DFT results

a-InGaZnO4, reaction Ga-O + H2O → Ga-OH + H-O of one molecule with one Ga-O bond, at one 2.13 Å bond picked for a low transition state, with the attacked Ga bonded to 5 O, and the leaving O to 2 Zn, 1 In and 1 Ga at angles of 93°, 121° and 129° to the bond
functional: r2SCAN+rVV10
remark: a learned potential made the glass
calculated E_LUMO − E_HOMO at Γ for the starting cell without the molecule: 1.49 eV

a-GeO2, reaction Ge-O + HCl → Ge-Cl + H-O of one molecule with one Ge-O bond, for one representative 1.74 Å Ge–O bond, attacked Ge coordinated by 4 O, leaving O by 2 Ge, Ge–O–Ge angle 127°
functional: PBE0-D3(BJ) on r2SCAN+rVV10 geometries
remark: a learned potential made the glass; the attacked bond doesn't fully break; a higher saddle may lie on the way
calculated transition-state band gap at Γ: 5.09 eV

amorphous Ga2O3, reaction Ga-O + H2S → Ga-SH + H-O of one molecule with one Ga-O bond, at one 1.79 Å bond picked for a low transition state and for a low product, with the attacked Ga bonded to 4 O, and the leaving O to 2 Ga at an angle of 103° to the bond
functional: PBE0-D3(BJ) on r2SCAN+rVV10 geometries
remark: a learned potential made the glass; the molecule falls apart with next to no barrier; the attacked bond doesn't fully break
calculated supercell band gap at Γ in the product state: 3.54 eV

a-SiBCN (8 at.% H, Si28B24N54C8H10 supercell), reaction B-N + HBr → B-Br + H-N of one molecule with one B-N bond, cleaving one typical 1.43 Å bond, attacked B center with 2 N and 1 C ligands, leaving N linked to 2 B and 1 Si, angles to the bond at the leaving atom 107° and 120°
functional: r2SCAN+rVV10
remark: the glass is a bond-switching model; this glass's gap and easiest reactions may be those of defects
calculated E_LUMO − E_HOMO at Γ for the starting cell without the molecule: 2.25 eV
calculated zone-centre energy gap of the cell before the neighbouring molecule reacts: 2.25 eV

amorphous GeSe2, reaction Se-Se + CH3OH → Se-OCH3 + H-Se of one molecule with one Se-Se bond, at one 2.36 Å bond picked for a low transition state, with the attacked Se bonded to 1 Ge and 1 Se, and the leaving Se to 1 Se and 1 Ge at an angle of 101° to the bond
functional: r2SCAN+rVV10
remark: a learned potential made the glass; a higher saddle may lie on the way
calculated transition-state band gap at Γ: 1.14 eV

SiOₓ (amorphous, x = 1.75, cell formula Si40O70), reaction Si-Si + HBr → Si-Br + H-Si of one molecule with one Si-Si bond, at one representative 2.32 Å bond, attacked Si coordinated to 3 O and 1 Si, leaving Si coordinated to 2 O and 2 Si at 106°, 106° and 117° to that bond
functional: PBE0-D3(BJ) on r2SCAN+rVV10 geometries
remark: the glass is a bond-switching model
calculated E_LUMO − E_HOMO at Γ for the starting cell without the molecule: 6.75 eV
calculated zone-centre energy gap of the cell before the neighbouring molecule reacts: 6.80 eV
calculated transition-state band gap at Γ: 5.66 eV
calculated supercell band gap at Γ in the product state: 6.12 eV

hydrogenated amorphous silicon carbide (SiC:H) with 42% H (modelled as Si40C44H60), reaction Si-C + H2S → Si-SH + H-C of one molecule with one Si-C bond, at one 1.89 Å bond picked for a low product, with the attacked Si bonded to 4 C, and the leaving C to 1 H and 3 Si at angles of 84°, 113° and 116° to the bond
functional: PBE0-D3(BJ) on r2SCAN+rVV10 geometries
remark: the glass is a bond-switching model; the highest of 2 saddles
calculated transition-state band gap at Γ: 4.21 eV